We ran PET-MAD-S 1.6 (machine-learned potential) on CaLa3Sn2 in P-3m1 and found that its ΔHf is -0.71 eV atom⁻¹.
We ran revPBE on a neutral nitrogen vacancy defect (site 5 of 6) in orthorhombic scandium indium aluminum nitride Sc2InAl3N6 in Amm2 (24-site supercell) and found that its calculated widest DOS gap near the Fermi level EF is 0.812 eV and its calculated HOMO-LUMO gap is 0.000 eV.
When the chalcopyrite CuGaSe2(110) surface (6.0 Å thick film) is calculated with PET-OMat-S (machine-learned potential), the surface energy γ is 0.30 J m⁻².
We ran PBE+D3(BJ) on a sheet of Bi3SbTe6 in Cm (2 layers) and found that its calculated E_gap is 0.50 eV.
We ran PBEsol on a neutral calcium vacancy defect (site 1 of 3) in rhombohedral Ca3SiO5 in R3m (27-site supercell) and found that its calculated widest DOS gap near the Fermi level EF is 3.473 eV and its calculated HOMO-LUMO gap is 0.000 eV.
We ran PBE on the hexagonal tungsten nitride WN(10-10) surface in P6_3/mmc (4.9 Å thick film) and found that its work function is 5.03 eV. When WN (phase not stated) is measured, the work function is 5 eV.
When a neutral tungsten vacancy defect in a sheet of WSSe (relative to the pure elements, supercell of 36 atoms) is calculated with AM05 (remark: doubtful: it includes the strain energy of another functional's geometry), the E_form is 5.93 eV.
When a neutral arsenic vacancy defect (site 1 of 2) in trigonal In3As2Sb in P3m1 (relative to the pure elements, supercell of 24 atoms) is calculated with PBEsol (remark: doubtful), the E_form is 1.95 eV.
We ran MACE-MPA-0 (machine-learned potential) on the alpha-WSi2(100) surface (9.7 Å thick film) and found that its surface energy γ is 2.79 J m⁻².
We ran PBEsol on a lead-on-gallium substitution in rhombohedral indium gallium aluminum arsenide In2GaAlAs4 in R3m (sublattice concentration 1/4) and found that its cell length a is 4.203 angstrom, its c-axis length is 41.02 angstrom, its avg. dopant–NN distance (4 neighbors) is 2.748 angstrom and its relative change in volume per atom is 2.664 %.
When the (0001) surface of In2S3 in R-3c (11.9 Å film) is calculated with PBE, the surface energy γ is 0.13 J m⁻².
We ran r2SCAN on an atomically thin sheet of CdI2-type PtSe2 (2 layers thick) and found that its conduction band minimum below the vacuum level is 4.69 eV.
We ran HSE06@PBE on the orthorhombic rubidium sulfide Rb2S3(100) surface in Cmc2_1 (7.4 Å thick film) and found that its conduction band minimum below the vacuum level is 2.39 eV.
When the (100) surface of NaLaCd4P4 in P2/m (14.0 Å film) is calculated with LDA, the conduction band minimum below the vacuum level is 3.75 eV.
When the (001) surface of α-cristobalite SiO2 in P41212 (8.8 Å film) is calculated with HSE06@PBE, the conduction band minimum below the vacuum level is 3.92 eV. Experiment gives SiO2 (amorphous) an electron affinity of 0.9 eV (298 K).
We ran PBEsol on cubic chromium copper carbide Cr3CuC in Pm-3m (remark: doubtful: the average over energy may be far from the value at the Fermi level itself, and can even change the other way) and found that its DOS within ~0.4 eV of EF is 1.245 states/eV per atom.
When the trigonal indium oxide In2O3(0001) surface in P3_121 (9.8 Å thick film) is calculated with AM05, the conduction band minimum below the vacuum level is 6.23 eV. Experimentally, In2O3 (Ia-3) has an electron affinity of 4.5 eV.
When a (001)-oriented slab of PtNi2 intermetallic (approx. thickness: 12 Å, orientation: {110} (parent cubic basis)) is calculated with r2SCAN, the work function is 4.36 eV.
When a sheet of Sb2SeTe2 in Pm (1 layer) is calculated with HSE06@PBE (remark: doubtful), the conduction band minimum below the vacuum level is 4.20 eV.
We ran PBEsol on rhombohedral indium gallium aluminum oxide InGaAl2O6 in R3 and found that its G_VRH is 108.9 GPa, its Hill-averaged Young's modulus is 277.7 GPa, its maximum phonon frequency at Γ (simulation cell) is 689.8 cm-1, its mixing energy relative to GaAlO3 and InAlO3 in the R3c structure is 15.97 meV atom⁻¹, its Poisson's ratio νH in the Hill approximation is 0.275 and its vL (polycrystal) is 7.834 km/s.
We ran rev-vdW-DF2 on rhombohedral CdSiSeTe2 in R3m and found that its ΔHf is -0.09 eV atom⁻¹.
We ran LDA on a (11-20)-oriented slab of yttrium aluminum oxide YAlO3 (ca. 11 Å thick, in the ordered crystal's own setting, outermost O sites occupied by S) and found that its calculated E_gap is 3.02 eV.
We ran AM05 on monoclinic yttrium lutetium oxide YLuO3 in C2/m and found that its hole effective mass (harmonic mean over directions) is 0.904 m_e.
When the (11-20) surface of SrMg2CO in P3m1 (3.7 Å film) is calculated with PBEsol, the surface energy γ is 0.90 J m⁻².
When a lead-on-indium substitution (site 2 of 2) in monoclinic indium gallium arsenide In2Ga3As5 in Cm (sublattice concentration 1/6) is calculated with r2SCAN+rVV10, the calculated HOMO-LUMO gap is 0.000 eV.
We ran PBE on tetragonal Zr2TiSiO8 in I-4m2 and found that its ΔHf is -3.16 eV atom⁻¹.
When A15 Nb3Ge is calculated with PBEsol (remark: doubtful), the DOS within ~0.4 eV of EF is 1.010 states/eV per atom.
We ran r2SCAN on the 4H-Ge(0001) surface in P6_3/mmc (20.0 Å thick hydrogen-passivated film) and found that its calculated minimum vertical band gap is 0.283 eV.
We ran MACE-MPA-0+D3(BJ) (machine-learned potential) on a silicon-on-gallium substitution (site 2 of 3) in monoclinic In2Ga3PAs4 in Cm (sublattice concentration 1/9) and found that its substitution energy E_sub is 0.97 eV.
We ran LDA on trigonal CoAl2 intermetallic in P-3m1 and found that its DOS within ~0.2 eV of EF is 0.682 states/eV per atom, its average band velocity magnitude at EF is 4.131 10⁵ m/s, its spin polarization near the Fermi level is 0.39 % and its largest local spin magnetic moment μ_spin is 0.282 Bohr magnetons.
When the baddeleyite-type TaNO(001) surface (5.1 Å thick film) is calculated with HSE06@PBE, the calculated E_gap is 3.26 eV. Measurements on bulk TaNO (P21/c) find a band gap of 2.5 eV (approximate value).
When hexagonal Cd4Ca4AsP3Cl4 in P-6m2 is calculated with PET-OMat-S+D3(BJ) (machine-learned potential), the average volume per atom is 27.0 A^3/atom.